First-principles data

| Crystal | Symmetry | Case | Theory | Remark | Result |
|---|---|---|---|---|---|
| Co(CO)3 + F⁺ + 2e⁻ channel in the electron ionization of gas-phase CoF(CO)3 | - | - | r2SCAN-D4//ωB97X-D3(BJ) | not checked against measurements; a ground state's spin is unsure | thermochemical threshold Eth(0 K) 21.66 eV |
| thermal ALD of WSi2 on Si-terminated tetragonal WSi2(112) from WF6, then SiHCl3, then H2 | - | doses: 10 Pa for 2 s then 100 Pa for 10 s then 100 Pa for 10 s, with 5 s purges | a mean-field microkinetic model on rev-vdW-DF2 (worse than guessing on published processes) | this model missed its lab check; some by-products' volatility is assumed; saturation is unsure, as dense layers rebuild the surface; no growth of WSi2; that may be false, as this functional puts deposition too far uphill | net growth per cycle of silicon at a deposition temperature of 300 °C 0.00 atoms/nm²; net growth per cycle of tungsten at a deposition temperature of 300 °C 0.0063 atoms/nm² |
| clean Mo(110) | - | reaction [C4H9S]* + MoCp2H2 → H* + [C4H9S]MoH(C5H5)2 (MoCp2H2 = bis(cyclopentadienyl)dihydridomolybdenum) at a full inhibitor layer of butanethiol (bound by BuSH → C4H9S* + ½ H2; 5.9 per nm²), 1.54 nm² cell | rev-vdW-DF2//r2SCAN+rVV10 | not checked against measurements; other bonds change too | ΔE, separated reactants → adsorbed products 3.91 eV; energy of the separated products relative to the separated reactants 1.82 eV |
| zirconium disilicide (ZrSi2) | Cmcm, orthorhombic | O at an interstitial site (O_i) | r2SCAN | - | ΔV_rel, 216-site supercell 13.3 Å3; minimum interatomic distance between the defect atom and Si 1.63 Å; QTAIM charge of the O defect atom -1.59 e |
| RhSi | Pnma | antisite disorder, long-range order parameter 0.90, where 1 is ordered and 0 random | PBEsol | a cell changed shape, which a film might not allow | atomic RMSD from ideal lattice sites 0.21 Å; largest principal strain against the perfect crystal at equal volume (in any cell, uncertain by up to 2 points) 4.5 % |
| bare monoclinic HfO2(-111) | - | ordered monolayer of the thiol C6H6S (R-SH → RS* + H*, R = phenyl, H* on a surface anion), 2.29 molecules per nm², 1 per cell | BEEF-vdW on rev-vdW-DF2 geometries | not checked against measurements | SAM formation energy per molecule vs the unfunctionalized surface and gas-phase precursor (negative if exothermic) -1.47 eV |
| clean W(110) | - | reaction Mo(CO)6 → Mo(CO)5* + CO* at a full inhibitor layer of 1-hexyne (bound by BuCCH → C6H9* + ½ H2; 5.4 per nm²), 1.48 nm² cell | optB88-vdW//r2SCAN+rVV10 | not checked against measurements; from a constrained structure, not a true saddle | ETS relative to the separated reactants 4.40 eV; activation barrier relative to the adsorbed state 5.00 eV; ΔETS, inhibited minus uninhibited surface, each at its best site 8.91 eV |
| 4H-carborundum | - | N–O defect pair (N_C–O_i), 4H polytype, charge -1, on the C site with 4 Si at 1.89 Å, atom: Si with 1 O at 1.69 Å, 3 C at 1.92 to 1.94 Å and 1 N at 2.07 Å, 1.7 Å from the defect | r2SCAN ΔSCF | such values missed their lab check; the frozen core may make Si's shifts 10 to 20% too large | Si 2p binding energy shift with respect to the corresponding site in the pristine bulk 0.05 eV; ΔEB(Si 2p) relative to the perfect-crystal Si site average 0.07 eV; initial-state term of ΔEB(Si 2p) (defective minus perfect crystal, same site) 0.03 eV; final-state contribution to the Si 2p core-level shift relative to the same site in the perfect crystal 0.02 eV |